| Crystal | Case | Method | Remark | Result |
|---|---|---|---|---|
| a shorted capacitor of wurtzite GaN (0001) between Hf(0001) electrodes | 8 cation planes thick, hcp Hf strained to fit the film, single domain | r²SCAN+rVV10 | this method missed its lab check; an interface reacted; includes any change in the interface's bonding | change in electron Schottky barrier height on polarization reversal (P away from minus toward the electrode) -1.27 eV; ΔφBn on switching P from pointing toward the electrode to pointing away from it, scaled to the thick-film limit -1.21 eV; effective screening length λ -0.040 Å |
| reaction Ru(CH3CH)Cp(CO)2* → RuCp(CO)2* + CH3CH* on Ru(10-11) | - | rev-vdW-DF2 | this method puts whole depositions too far uphill | energy change of the surface reaction, each species adsorbed on its own -0.66 eV |
| *RuO(OH) → *RuO + *OH on the Al-terminated (100) facet of RuAl | - | rev-vdW-DF2 | this method puts whole depositions too far uphill | energy change of the surface reaction, each species adsorbed on its own 0.05 eV |
| Ru(0001)/a-SiO2/Ru(0001) (+1.1 O/nm²) | Ru atom (bonded to 11 Ru at 2.55 to 2.75 Å; 2.6 Å from the defect's centre; 2.1 Å into the electrode from the electrode's outer plane) at a Ru vacancy (4.2 Å into the electrode from the electrode's outer plane) in a stack | PBEsol ΔSCF on r²SCAN geometries | atoms' shifts narrowly missed their lab check; one small model of the interface | Ru 3d binding-energy shift from gaseous RuO4 (Fermi-level reference for the solid, vacuum-level reference for the gas) -14.63 eV; shift in the ruthenium 3d binding energy from its average in the interior of the electrode in the structure without the defect -0.04 eV; initial-state (IS) core-level shift ΔEIS of Ru 3d, with the mean binding energy inside the electrode of the defect-free system taken as zero 0.05 eV; screening term of ΔBE(Ru 3d) vs. avg. BE inside the electrode without the defect -0.09 eV |